First-principles data

wurtzite MgTe, P at the Mg position (P_Mg), 1/24 substitution; r2SCAN+D3(BJ); net spin magnetisation per cell: 1 Bohr magnetons; highest spin moment of any atom: 0.494 Bohr magnetons
NbO5V [Pnma]; PBEsol+U; calculated maximum bandgap in the neighbourhood of the Fermi energy: 1.997 eV; calculated E_LUMO − E_HOMO: 1.997 eV
As3Ga5Sb2 [Cm], Te at the Sb position (Te_Sb), 1/6 substitution; r²SCAN; unit cell dimension a: 7.172 angstrom; lattice parameter b: 20.89 angstrom; unit-cell parameter c: 4.148 angstrom; average distance from the impurity site to the 4 nearest atoms: 2.731 angstrom; change in average atomic volume: 1.515 %
MgSe4Te2Zn5 [P31m]; HISS; calculated smallest direct gap: 2.621 eV; hole effective mass (harmonic mean over directions): 0.338 mₑ
B2CNi2Y [I4/mmm], (100) face, 7.0 Å slab; PBEsol; N(E) within ~0.2 eV of EF: 0.486 states/eV per atom
L12 Pd3Y, (111) face, 11.7 Å slab; r2SCAN+SOC; surface energy: 1.50 J/m2
MgZn2SSe2 [Imm2], As substituting for Se (next to 4 Zn), 1 in 10; LDA (remark: doubtful: it includes the strain energy of another functional's geometry); substitution energy: 2.30 eV
LuScO3 [Pnma], (001) surface, 10.6 Å film; PBEsol; ionization potential (IP): 5.79 eV
SnTe4Y4 [C2/m], (010) face, 8.6 Å slab; HSE06; electron affinity χ: 3.68 eV
Al2Ir2MnNiZr2 [P-4m2], neutral vacancy on the Ir sublattice (V_Ir) (site 1 of 2), simulation box of 32 atoms; PBEsol; N(E) within ~0.4 eV of EF: 0.692 states/eV per atom; spin polarisation of the electronic states near the Fermi level: -23.66 %; net spin magnetisation per cell: 1.827 Bohr magnetons; highest spin moment of any atom: 0.530 Bohr magnetons
BiCuS2 [R-3m], (11-20) face, 10.4 Å slab; WC; ionization potential (IP): 4.86 eV
CTiV [I-4m2]; r2SCAN+D3(BJ)-ATM; N(E) within ~0.4 eV of EF: 0.571 states/eV per atom
Zr4Sb2AsP [P-3m1], (11-20) surface, 5.7 Å film; SOGGA; N(E) within ~0.2 eV of EF: 0.402 states/eV per atom
Al3Fe2Pt [P4/mmm], neutral vacancy on the Al sublattice (V_Al) (14-fold site), simulation box of 24 atoms; LDA; N(E) within ~0.4 eV of EF: 0.752 states/eV per atom; spin polarisation of the electronic states near the Fermi level: -24.83 %; highest spin moment of any atom: 1.376 Bohr magnetons
CuNiSiSr [P-6m2], neutral interstitial O atom (O_i), simulation box of 32 atoms; r²SCAN; N(E) within ~0.4 eV of EF: 0.421 states/eV per atom
CuMg4Pt5 [P4/mmm]; N12; N(E) within ~0.2 eV of EF: 0.252 states/eV per atom
Ba2GeO4 [I4/mmm], (001) face, 6.5 Å slab; HSE06; surface energy: 0.30 J/m2
Fe2GeMn [F-43m], (110) face, 4.0 Å slab; PBEsol; total magnetic moment per atom: 1.90 Bohr magnetons per atom
Al3FeZr2 [R-3m], Sc at the Zr position (Sc_Zr), 1/8 substitution; BEEF-vdW; N(E) within ~0.4 eV of EF: 0.908 states/eV per atom; spin polarisation of the electronic states near the Fermi level: -8.18 %; net spin magnetisation per cell: 6.017 Bohr magnetons; highest spin moment of any atom: 2.005 Bohr magnetons
Ga4LaSc2 [Immm]; HSE03; calculated bandgap energy: 0.00 eV
Sb2TeY3 [P-3m1]; r²SCAN; N(E) within ~0.2 eV of EF: 0.301 states/eV per atom
Ge4Ni4Sc3 [Immm]; mBEEF; N(E) within ~0.4 eV of EF: 0.515 states/eV per atom
CGe6Si [P1], neutral vacancy on the C sublattice (V_C), 32-atom simulation cell, with respect to the elemental phases; PET-OMat-S (machine-learned potential); formation energy E_f: -1.37 eV
BaCu6O8Sr [Immm]; HSE06 (remark: doubtful: it includes the strain energy of another functional's geometry); enthalpy of mixing ΔH_mix from the Cmmm end members BaCu3O4 and SrCu3O4: 2.799 meV per atom
Se2V [P63/mmc], ultrathin sheet, 1 ML; HSE06+D3(BJ) (remark: doubtful: the cells may be in different spin or electronic states, so their differences needn't come from the stated change); N(E) within ~0.2 eV of EF: 0.251 states/eV per atom; spin polarisation of the electronic states near the Fermi level: 82.90 %; highest spin moment of any atom: 1.302 Bohr magnetons
Bi3InNi2 [P42/mcm]; HSE06; N(E) within ~0.4 eV of EF: 0.398 states/eV per atom
BaClNSr [R3m], (11-20) face, 7.9 Å slab; optB88-vdW; electron affinity χ: 1.81 eV
CdHg3Se2Te2 [R3m], (11-20) face, 8.9 Å slab; HSE12; calculated smallest direct gap: 1.696 eV
As2PdZr [P4/nmm], (100) face, 5.8 Å slab; PBEsol; surface energy: 1.43 J/m2
BaAg5Ga2 [Immm]; PBEsol; compression modulus: 71 GPa
ZrS2I2 [P-1]; r2SCAN+D3(BJ); formation energy from the elements: -1.31 eV/atom
NiMn2O4 [Imma]; MS1; calculated maximum bandgap in the neighbourhood of the Fermi energy: 0.255 eV; calculated E_LUMO − E_HOMO: 0.255 eV